Computed values

| Compound | Space group | System | Functional | Remark | Enthalpy relative to the R-3m structure [meV/atom] |
|---|---|---|---|---|---|
| Ga1 Sb1 | Cmcm, #63 | at 2 GPa | SCAN | doubtful: it includes the strain energy of another functional's geometry | -221.4 |